First-principles data

* bare CoO(100), reaction Co* + BCl3(g) → [1 B in Co's place, with 1 Cl adsorbed]* + CoCl2(g) at a top Co atom (originally bonded to 5 O), 1.42 nm² cell: HSE06-D3(BJ)//r²SCAN+rVV10 (remark: not checked against measurements) reaction energy of the conversion -0.55 eV
* clean (1̄11)-oriented slab of monoclinic HfO₂, reaction Hf* + 2 Al(CH3)3(g) → [2 Al in Hf's place, with 2 CH3 adsorbed]* + Hf(CH3)4(g) at a top Hf atom (originally bonded to 6 O), 1.31 nm² cell: RPBE//r²SCAN+rVV10 (remark: not checked against measurements; a state may be metastable) reaction energy of the conversion 0.68 eV
* clean (100) surface of MgO, reaction Mg* + Al(C2H5)3(g) → [1 Al in Mg's place, with 1 C2H5 adsorbed]* + Mg(C2H5)2(g) at a top Mg atom (originally bonded to 5 O), 1.41 nm² cell: r²SCAN+rVV10 (remark: not checked against measurements) reaction energy of the conversion 1.19 eV
* bare α-Fe2O3(01-12), reaction Fe* + SiCl4(g) → [1 Si in Fe's place, with 1 Cl adsorbed]* + FeCl3(g) at a top Fe atom (originally bonded to 5 O), 1.35 nm² cell: HSE06-D3(BJ)//r²SCAN+rVV10 (remark: not checked against measurements; a state may be metastable) reaction energy of the conversion -1.21 eV
* clean (111) surface of CuO, reaction Cu* + SiCl4(g) → [1 Si in Cu's place, with 2 Cl adsorbed]* + CuCl2(g) at a top Cu atom (originally bonded to 3 O), 1.39 nm² cell: HSE06-D3(BJ)//r²SCAN+rVV10 (remark: not checked against measurements; another spin state is close in energy; electrons also move or pair; its electronic state is in doubt; r2SCAN+rVV10 distorts this crystal's cell) reaction energy of the conversion -1.85 eV
* clean (101̄0)-oriented slab of wurtzite ZnO, reaction Zn* + HfCl4(g) → [1 Hf in Zn's place, with 2 Cl adsorbed]* + ZnCl2(g) at a top Zn atom (originally bonded to 3 O), 1.34 nm² cell: r²SCAN+rVV10 (remark: not checked against measurements) reaction energy of the conversion -2.80 eV
* clean (100) surface of NiO, reaction Ni* + Ga(CH3)3(g) → [1 Ga in Ni's place, with 1 CH3 adsorbed]* + Ni(CH3)2(g) at a top Ni atom (originally bonded to 5 O), 1.38 nm² cell: rev-vdW-DF2//r²SCAN+rVV10 (remark: not checked against measurements; another spin state is close in energy) reaction energy of the conversion 0.30 eV
* clean α-Al₂O₃(0001) surface, reaction Al* + SiF4(g) → [1 Si in Al's place, with 1 F adsorbed]* + AlF3(g) at a top Al atom (originally bonded to 3 O), 1.37 nm² cell: ωB97M-V//r²SCAN+rVV10 (remark: not checked against measurements) reaction energy of the conversion -0.84 eV
* clean anatase TiO₂ (101) slab, reaction Ti* + SiF4(g) → [1 Si in Ti's place]* + TiF4(g) at a top Ti atom (originally bonded to 5 O), 1.55 nm² cell: r²SCAN+rVV10 (remark: not checked against measurements) reaction energy of the conversion 1.32 eV
* bare monoclinic ZrO2(-111), reaction Zr* + HfCl4(g) → [1 Hf in Zr's place]* + ZrCl4(g) at a top Zr atom (originally bonded to 6 O), 1.33 nm² cell: r²SCAN+rVV10 (remark: not checked against measurements) reaction energy of the conversion -0.02 eV
* clean h-La₂O₃(0001), reaction La* + AlCl3(g) → [1 Al in La's place]* + LaCl3(g) at a top La atom (originally bonded to 6 O), 1.20 nm² cell: ωB97M-V//r²SCAN+rVV10 (remark: not checked against measurements) reaction energy of the conversion 0.96 eV
* bare β-Ga2O3(010), reaction Ga* + TaCl5(g) → [1 Ta in Ga's place, with 2 Cl adsorbed]* + GaCl3(g) at a top Ga atom (originally bonded to 3 O), 1.37 nm² cell: r²SCAN+rVV10 (remark: not checked against measurements; the surface is metastable, as it has a lower form) reaction energy of the conversion -4.32 eV
* bare rutile SnO2(110), reaction Sn* + 2 BBr3(g) → [2 B in Sn's place, with 2 Br adsorbed]* + SnBr4(g) at a top Sn atom (originally bonded to 5 O), 1.29 nm² cell: RPBE//r²SCAN+rVV10 (remark: not checked against measurements; sensitive to the slab's thickness) reaction energy of the conversion -4.49 eV
* adsorbate-free In₂O₃(111) (bixbyite), reaction In* + Al(C2H5)3(g) → [1 Al in In's place]* + In(C2H5)3(g) at a top In atom (originally bonded to 5 O), 1.78 nm² cell: rev-vdW-DF2//r²SCAN+rVV10 (remark: not checked against measurements) reaction energy of the conversion -1.78 eV
* adsorbate-free Y₂O₃(111) (bixbyite), reaction Y* + WCl6(g) → [1 W in Y's place, with 3 Cl adsorbed]* + YCl3(g) at a top Y atom (originally bonded to 5 O), 1.94 nm² cell: ωB97M-V//r²SCAN+rVV10 (remark: not checked against measurements) reaction energy of the conversion -8.15 eV
* amorphous SiO2 with 1.4 free OH per nm², reaction Si* + 2 B(CH3)3(g) → [2 B in Si's place, with 2 CH3 adsorbed]* + Si(CH3)4(g) at a top Si atom (originally bonded to 4 O), 1.45 nm² cell: RPBE//r²SCAN+rVV10 (remark: not checked against measurements; a state may be metastable; one patch of a glass that a learned potential made; the site is in a strained three-membered ring; the surface is metastable, as it has a lower form) reaction energy of the conversion -1.45 eV